compound	symmetry	method	interband ε_2 averaged over 800–2500 nm
Ir2V5Nb	P-4m2, tetragonal	r2SCAN meta-GGA	63
Ru3Tb2Si5	Ibam, orthorhombic	r2SCAN meta-GGA	25
Ru5V4Mg	P4/mmm, tetragonal	r2SCAN meta-GGA	42
Pt4PdRh3	I4/mmm, tetragonal	r2SCAN meta-GGA	72
ZnRuNiTa	I-4m2, tetragonal	r2SCAN meta-GGA	24
GaAg2BaTe4	I-42m, tetragonal	r²SCAN+rVV10	5.2
PdCu12Au3	P4/mmm	r2SCAN meta-GGA	47
PdRuTi2	P4/mmm, tetragonal	r2SCAN meta-GGA	27